Calculated properties

Rb2ThSnS4 in P2/m, neutral S vacancy (next to 2 Sn and 1 Th), 32-atom cell, from the pure elements by DFT-PBEsol => E_form 3.58 eV
CuInAl4O8 in #216, neutral O vacancy (next to 3 Al and 1 Cu), 28-atom cell, from the pure elements by DFT (LDA) (remark: doubtful: it includes the strain energy of another functional's geometry) => E_form 5.65 eV
Ca3Au4Zn2In2 in #164, neutral In on the Au site (8-fold site), 33-atom cell, from the pure elements by MACE-MPA-0 (machine-learned potential) => E_form 0.99 eV
LiZnCl3, neutral Li vacancy in a sheet, 40-atom cell, from the pure elements by r2SCAN+rVV10 => E_form 5.31 eV
InAl3N4 in #38, neutral Al on the In site, 32-atom cell, from the pure elements by PET-OMat-S+D3(BJ) (machine-learned potential) => E_form -3.55 eV
LiAg3Br4 in #121, neutral Li vacancy, 32-atom cell, from the pure elements by DFT-HSE06 (remark: doubtful: it includes the strain energy of another functional's geometry) => E_form 4.21 eV
TeSe2 in C2, neutral Te vacancy, 24-atom cell, Te-rich by PET-OMat-S+D3(BJ) (machine-learned potential) => E_form 1.03 eV
TaNb5P6 in C2, neutral P vacancy (site 2 of 4), 36-atom cell, from the pure elements by DFT-r2SCAN (remark: doubtful) => E_form 4.25 eV
BaCaCuAl in #160, neutral Al vacancy, 28-atom cell, from the pure elements by DFT-PBEsol => E_form 1.00 eV
Ba2HfS4 in #11, neutral S vacancy (site 3 of 3), 28-atom cell, from the pure elements by DFT (LDA) (remark: doubtful: it includes the strain energy of another functional's geometry) => E_form 4.39 eV
VNCl4 in #2, neutral interstitial N, 36-atom cell, from the pure elements by optB88-vdW (remark: doubtful: it includes the strain energy of another functional's geometry) => E_form 0.86 eV
YZnAsO in #166, neutral As vacancy, 32-atom cell, from the pure elements by r2SCAN+D3(BJ) (remark: doubtful) => E_form 2.90 eV